Computed values

Task: estimate the HSE06 hybrid DFT result for sodium substituting for indium in GaInZnO4 (space group #160) (ordered cell, neutral defect).
Answer: distance from Na to O (the 2 nearest O) 2.19 Å, stretching force constant between Na and O (the 2 nearest O) 3.3 eV/Å², distance from Na to O (the 3rd to 4th nearest O) 2.25 Å, stretching force constant between Na and O (the 3rd to 4th nearest O) 2.2 eV/Å², distance from Na to O (the 5th nearest O) 2.35 Å and stretching force constant between Na and O (the 5th nearest O) 1.0 eV/Å²